| formula | system | method | remark | log10 of the reaction rate per free site in s⁻¹ from the gas at 1 Torr and 100 °C | log10 of the reaction rate per free site in s⁻¹ from the gas at 1 Torr and 200 °C | log10 of the reaction rate per free site in s⁻¹ from the gas at 1 Torr and 300 °C | log10 of the reaction rate per free site in s⁻¹ from the gas at 1 Torr and 400 °C | log10 of the rate constant in s⁻¹ from the adsorbed state at 100 °C | log10 of the rate constant in s⁻¹ from the adsorbed state at 200 °C |
|---|---|---|---|---|---|---|---|---|---|
| α-cristobalite SiO2(101) with 4.9 single silanols per nm² | reaction OH* + aniline → NHPh* + H2O (surface group's replacement), 1.63 nm² cell | transition-state theory on HSE06-D3(BJ)//r2SCAN+rVV10 | not checked against measurements | -13.5 | -10.8 | -8.9 | -7.6 | -11.6 | -6.6 |